| compound | system | theory | H–O separation at the saddle point for the bond that forms [Å] | interatomic H–H distance at the TS for a bond that breaks [Å] | O-Ti interatomic distance at the TS geometry (shorter of two bonds broken in the reaction) [Å] | oxygen–titanium distance in the transition state for the longer of the two such bonds broken in the reaction [Å] | minimum possible magnitude of the transition state's imaginary frequency [cm-1] | zero-point vibrational energy (ZPVE) correction to the transition-state energy vs separated reactants [eV] |
|---|---|---|---|---|---|---|---|---|
| bare TiN(100) | reaction C2F3O2* + H2 → CF3COOH + H* at a full inhibitor layer of CF3COOH (bound by CF3COOH → C2O2F3* + ½ H2; 5.6 per nm²), 1.78 nm² cell | r2SCAN+rVV10 | 0.99 | 1.71 | 2.13 | 3.68 | 256 | 0.18 |